Computed values

According to hybrid DFT (HSE06), a slab cut parallel to the (110) plane of ScPd (about 9 Å thick, with hafnium in place of the outermost scandium) has a WF of 3.04 eV.

According to N12, the SrMgZn (001) surface [P4/nmm, no. 129] (t_film = 8.0 Å) has a WF of 2.06 eV.

At the DFT (LDA) level, the (101) surface of MoCr8 [I4/mmm] (10.8 Å film) shows a WF of 3.86 eV.

According to WC, the Pd4As (101) surface [P-42_1c, no. 114] (t_film = 7.6 Å) has a WF of 4.64 eV.

At the DFT-PBEsol level, the Sc6Sb5Te (010) surface [C2/m, no. 12] (t_film = 6.2 Å) shows a WF of 4.12 eV.

At the EV93 level, the (101) surface of Ba2CaCu2ZnO6 [P4/mmm] (11.0 Å film) (remark: doubtful) shows a WF of 2.80 eV.

According to DFT-PBEsol, the PtCu2Al (110) surface [F-43m, no. 216] (t_film = 6.3 Å) has a WF of 4.96 eV.

According to DFT-PBEsol, the Y3PdZn3Si2 (10-10) surface [P-62m, no. 189] (t_film = 11.7 Å) has a WF of 3.05 eV.

According to DFT-PBEsol, the Ca6ZnAl (100) surface [I4/mmm, no. 139] (t_film = 7.9 Å) has a WF of 3.02 eV.

At the r2SCAN+SOC level, the (001) surface of Hf2C [Fd-3m] (13.8 Å film) shows a WF of 3.67 eV.

According to r2SCAN+rVV10, the La5Cu4Zn (101) surface [P4/mmm, no. 123] (t_film = 7.1 Å) has a WF of 3.32 eV.

At the DFT-PBEsol level, the Pd2AgSb (110) surface [Fm-3m, no. 225] (t_film = 11.4 Å) shows a WF of 4.77 eV.